Simulation summary

Crystal  Space group  Case  Theory  Result  observed
Hf2ZrTe5Se  Cm  -  BEEF-vdW  theoretical energy band gap 0.00 eV  -
Y2Sc2InN5 (yttrium scandium indium nitride)  R3m  -  r2SCAN meta-GGA  lowest zone-center optical phonon frequency (negative if imaginary) 87.24 cm-1; mean κ_lat (T = 300 K) 8.582 W/(m·K); phonon thermal conductivity perpendicular to the c-axis at room temperature 9.684 W/(m·K); lattice thermal conductivity κL along c at room temperature 6.379 W/(m·K); isotropic average of the lattice thermal conductivity tensor at room temperature in the absence of isotopic disorder 8.587 W/(m·K)  -
Sr2TiAlO6 (strontium titanium aluminum oxide)  Fm-3m  -  rMS-RPBEl  atomic volume 11.8 A^3/atom  -
M'-lutetium tantalate  P2/c  (100) biaxial strain, ε∥ = +2.4%, ε⊥ = 0  AM05  theoretical lowest direct bandgap 4.319 eV  -
bismuth oxysulfide  P-3m1  (0001) biaxial strain, ε = -1%  PET-OMat-S (machine-learned potential)  lowest zone-center optical phonon frequency (negative if imaginary) 66.90 cm-1  -
ordered Zn0.5Cd0.5Se  Pmc21  -  OFR2  formation energy per atom -0.70 eV atom⁻¹  -
NaInPbO4 (sodium indium lead oxide)  I-4  -  SevenNet-l3i5+D3(BJ) (machine-learned potential)  elastic stiffness constant C44 15.11 GPa; Hill-averaged Poisson ratio 0.395; polycrystalline longitudinal elastic wave velocity vl 2.780 km s⁻¹; shear sound speed (polycrystalline) 1.156 km s⁻¹; Debye temperature from elastic constants 145.8 K  -
Co-Ni-Al compound CoNi3Al2  P2/m  -  SevenNet-l3i5 (machine-learned potential)  formation energy per atom -0.45 eV atom⁻¹  -
MgCN2  R-3m  +2.25% biaxial strain in the (0001) plane, other dimensions held  HSE06 hybrid DFT  theoretical energy band gap 5.23 eV  -
ordered Mg0.25Hg0.5Zn0.25S  P3m1  -  GGA-PBEsol  harmonic mean of the directional hole effective masses 0.213 m_0; Hill shear modulus 18.54 GPa; polycrystalline Young's modulus (Hill) 50.58 GPa; elastic stiffness constant C11 85.39 GPa; elastic stiffness constant C12 50.77 GPa  -
Zr4GaSi  I422  -  r2SCAN meta-GGA  lowest zone-center optical phonon frequency (negative if imaginary) 117.8 cm-1  -
wurtzite AlAs  P63mc  +2.4% uniaxial strain along [0001]  PET-MAD-S 1.6 (machine-learned potential)  mean κ_lat (T = 300 K) 83.53 W/(m·K); phonon thermal conductivity perpendicular to the c-axis at room temperature 82.95 W/(m·K); lattice thermal conductivity κL along c at room temperature 84.69 W/(m·K); isotropic average of the lattice thermal conductivity tensor at room temperature in the absence of isotopic disorder 83.53 W/(m·K)  unstrained AlAs (F-43m): thermal conductivity 0.8 W/(cm K) (300 K)
Ba-Au-In compound BaAuIn  P-6m2  -  HSE06 hybrid DFT  theoretical energy band gap 0.00 eV  -
Ca-In-Ga compound Ca3In2Ga  Cmmm  -  r2SCAN+rVV10  atomic volume 26.5 A^3/atom  -
KRh2P2 (potassium rhodium phosphide)  I4/mmm  -  HISS  theoretical energy band gap 0.00 eV  -
Cd2BeS2Te  I-4m2  -  r2SCAN meta-GGA  CBM effective mass 0.17 m_0  -